DFT results

orthorhombic AlZr2As (Amm2) | DFT-r2SCAN | d_NN(Al–As): 2.57 Å | d_NN(Zr–Al): 2.73 Å
triclinic Nb14Ba13O42 (P-1) | DFT-r2SCAN | d_NN(Nb–O): 2.02 Å | d_NN(Ba–O): 2.84 Å
C5H6OS2 (Pna21) | r2SCAN+rVV10 | d_NN(C–H): 1.08 Å | d_NN(C–O): 1.24 Å | smallest carbon–carbon separation d_min: 1.37 Å | d_NN(C–S): 1.72 Å
orthorhombic IrV3N (Cmcm) | DFT-r2SCAN | d_NN(V–N): 1.96 Å | d_NN(V–Ir): 2.58 Å
orthorhombic Cu3MgCa3 (Cmcm) | DFT-r2SCAN | smallest copper–copper separation d_min: 2.46 Å | d_NN(Mg–Cu): 2.73 Å | d_NN(Ca–Cu): 2.99 Å
Cu-MOF-74 (C8H2Cu2O6) | r2SCAN+rVV10 | d_NN(H–C): 1.08 Å | d_NN(C–O): 1.26 Å | smallest carbon–carbon separation d_min: 1.39 Å | d_NN(Cu–O): 1.92 Å
orthorhombic RhTi4N2 (Cmcm) | DFT-r2SCAN | d_NN(Ti–N): 2.08 Å | d_NN(Ti–Rh): 2.48 Å
cubic ZrRhSr2O6 (Fm-3m) | DFT-r2SCAN | d_NN(Rh–O): 1.97 Å | d_NN(Zr–O): 2.05 Å | d_NN(Sr–O): 2.84 Å
tetragonal Ru2VNb5 (I4/mmm) | DFT-r2SCAN | smallest niobium–niobium separation d_min: 2.76 Å | d_NN(Nb–Ru): 2.76 Å | d_NN(Nb–V): 2.76 Å
Sr3SnH2 (Cmcm) | r2SCAN+rVV10 | d_NN(Sr–H): 2.40 Å | d_NN(Sr–Sn): 3.50 Å
C4H9NOS2 (P-1) | r2SCAN+rVV10 | d_NN(H–O): 0.99 Å | d_NN(C–H): 1.09 Å | d_NN(O–N): 1.44 Å | d_NN(C–S): 1.80 Å
monoclinic Rh2NiNb2 (C2/m) | DFT-r2SCAN | d_NN(Nb–Rh): 2.62 Å | d_NN(Nb–Ni): 2.64 Å